First-principles data

Crystal & Space group & System & Method & Remark & Result \\
\hline
OH⁻-mediated Si–O bond scission in the SiO2 model cluster Si(OSiH3)(OH)2-OSiH3 in water & - & 2 additional explicit water molecules, 1 M etchant, associative mechanism & LC-ωPBE-D3(BJ)/SMD//B3LYP-D4 & this method missed its lab check & Gibbs free energy of activation ΔG‡ at 25 °C for the greatest climb from the reactants or any previously reached minimum 57.6 kJ/mol; common logarithm of the transition-state theory (TST) rate per bond per second in 1 molar etchant at 25 °C 2.7 \\
reaction Ru(CH3C(O)CHC(CH2)O)(acac)* → Ru(acac)* + CH3C(O)CHC(CH2)O* on Al/Ru-terminated RuAl(110) & - & acac: acetylacetonate & harmonic transition-state theory on r²SCAN+rVV10//rev-vdW-DF2 & the same calculation in rev-vdW-DF2 missed its lab check on barriers; DFT didn't follow the whole path; the slab's lower magnetic state isn't used & log10 of the forward rate constant in s⁻¹ at 200 °C -0.8; log10 of the forward rate constant in s⁻¹ at 300 °C 1.8; log10 of the forward rate constant in s⁻¹ at 400 °C 3.7; log10 k_b (s⁻¹ per site, unit coverages) at 300 °C -1.5 \\
β-Si3N4(0001) with NH2 and NH coverages of 6.0 and 6.0 nm⁻² & - & loss peak (mostly the scissor of NH2 bonded to Si) in the infrared difference spectrum (after less before, reacting groups only, field normal to the surface, 20 cm-1 line width) of the step Ru(dmbd)(CO)3 → Ru(dmbd)(CO)2* + CO (dmbd = 2,3-dimethylbutadiene), computational cell 1.5 nm² in area & r²SCAN+rVV10 & not checked against measurements; the product may have lower forms & magnitude of the negative IR difference peak per cell, as the intensity of one line of equal height 98 km/mol \\
MgZnO2 (space group 26, Pmc2₁) with an Al concentration of 6.6×10²⁰ cm⁻³ on Zn sites (3.12% of them) & - & neutral dopants arranged periodically in an ordered alloy, fixed undoped r2SCAN cell, without spin-orbit interaction & LAK on r²SCAN geometries & the same calculation in HSE06 missed its lab check & optical band gap widening of the undoped host with the same number of electrons in the rigid-band model 0.746 eV; optical effective mass of the undoped host in the rigid-band approximation at the same electron concentration 0.441 m0; unscreened plasma frequency ħω_p (rigid-band model of the undoped host, same electron density) 1.44 eV \\
outward C transport at the C49-TiSi2(021) surface terminated by Si & - & axes a < c < b, 1.2 C atoms/nm², from its most stable site up to 2.37 Å deep to that on the surface & RPBE + harmonic transition-state theory on rescaled rev-vdW-DF2 geometries and vibrations & not checked against measurements; the real surface would probably be partly covered by its own adatoms & log₁₀(k/s⁻¹) at 200 °C 6.2; log₁₀(k/s⁻¹) at 300 °C 7.4; log₁₀(k/s⁻¹) at 400 °C 8.3 \\
4H-SiC & P63mc & N on C's site next to O on C's site, on the hexagonal site of C and the hexagonal site of C, net spin 0 μB at charge +3 and 1 μB at charge +2 & DD-r²SCAN & the pair isn't bound at some charges; such values missed their lab check & vertical optical emission energy, conduction band to defect, charge +3 before capture 1.20 eV; vertical optical transition energy for electron ionization at q = +2 2.97 eV; vertical emission energy for recombination of a valence band hole with the defect in charge state +2 0.53 eV; vertical optical ionization energy, hole to the valence band, initial charge state +3 2.30 eV \\
a-InGaZnO4 (cooling rate 270 K/ps) & - & O atom (bonded to 1 In, 1 Ga and 1 Zn; to 1 In, 1 Ga and 2 Zn without the defect; 3.47 Å from the defect) at an O vacancy with one H 4.0 Å away (charge +1; as H on metal; the missing O was bonded to 1 In and 2 Zn; the metals nearest to the vacant site are Zn at 1.8 Å, In at 2.2 Å, Zn at 2.3 Å, In at 2.8 Å and Ga at 3.1 Å) & r²SCAN & such values missed their lab check; a learned potential made the glass; includes a lasting rearrangement of the glass & ¹⁷O QCC (C_Q) 3.93 MHz; quadrupolar asymmetry parameter η_Q 0.66 \\
alpha-Ga2O3 & - & C at the O position, chemical potentials referenced to the elemental phases & rev-vdW-DF2 with HSE06 band edges & an unsure finite-size correction; not checked against measurements & formation energy for E_F in the middle of the band gap 6.35 eV; preferred defect charge q with the electron chemical potential at mid-gap 4 e \\
a free-standing (011) film of 8 cation layers cut from non-polar orthorhombic (Pbcn) HfO2 & - & indexed on a 4.9 × 5.7 × 5.2 Å cell, with 2 H2O taken up on each face per 38 Å² cell & LDA on r²SCAN+rVV10 geometries & the same calculation in r2SCAN+rVV10 missed its lab check & γ_surf (mean of both faces, relative to the crystal and free H2O at 0 K) 0.2 J/m2; binding energy per adsorbed H2O relative to the pristine film (negative for favorable binding) -1.952 eV \\
wurtzite GaN & P63mc, no. 186 & P at the N position complexed with P at the N position, charge +2, Cs symmetry, local vibrational mode: the 2nd highest of 4, in a phonon gap & HSE06 at r²SCAN's lattice & its lab check passed, but had no case like this & harmonic wavenumber 448 cm⁻¹ \\
rutile SnO2 & P42/mnm, no. 136 & Cr at the Sn position, spin magnetic moments of 2 and 3 μB in charge states 0 and -1, respectively & HISS & this method missed its lab check & (−1/0) CTL above the VBM 1.76 eV; (−1/0) CTL below the CBM 2.29 eV \\
reaction Zr(CH3O)(MeCp)(CH3)* → Zr(CH3O)(CH3)* + (MeCp)* on Si-terminated ZrSi2(021) (axes c < a < b) & - & - & optB88-vdW//rev-vdW-DF2 & this method puts whole depositions too far uphill & ΔE_r (each adsorbed species calculated separately) 0.87 eV \\
rutile GeO2 & P42/mnm & interstitial Pt & r²SCAN with HSE06 band edges & a lower state may be missing; spin-orbit coupling matters here, and is left out; less sure for a partly filled d or f shell; a charge may not be stable; the host's gap may be too narrow & (+1/+2) CTL above the VBM 2.92 eV; (+1/+2) CTL below the CBM 0.83 eV; (0/+1) CTL above the VBM 2.93 eV; (0/+1) CTL below the CBM 0.83 eV \\
AlI3 adsorbed on F-precovered (15.0 nm⁻²) Al-terminated Al3Ti(110) & - & slab area 1.4 × 10⁻¹⁴ cm² per cell & optB88-vdW//rev-vdW-DF2 & the same calculation in rev-vdW-DF2 missed its lab check on clean surfaces; the surface itself rearranges; it may split as it lands; the layer has a lower arrangement that the search missed; may include a further rebuilding of the surface & ΔE_ads (negative for stable adsorption) -1.30 eV \\
bilayer of BiTeI (I-Bi-Te from the bottom) on BiTeI (Te-Bi-I from the bottom) sliding from AbC AcB to AbC BaC stacking & - & site order: bottom to top, uppercase = anion & rev-vdW-DF2 & the same calculation in r2SCAN+rVV10 missed its lab check; sensitive to the choice of valence shells & Frenkel–Kontorova width of a shear-type domain wall 3.05 nm \\
gaseous BH3(OH2) & - & name: aquatrihydridoboron & G0W0@ωB97X-D3(BJ)//ωB97X-D3(BJ) & - & ionisation energy of occupied level 1, counted from the highest, degenerate levels grouped 11.4 eV; ionisation energy of occupied level 2, counted from the highest, degenerate levels grouped 11.6 eV; ionisation energy of occupied level 3, counted from the highest, degenerate levels grouped 14.3 eV; ionisation energy of occupied level 4, counted from the highest, degenerate levels grouped 16.2 eV; ionisation energy of occupied level 5, counted from the highest, degenerate levels grouped 19.0 eV \\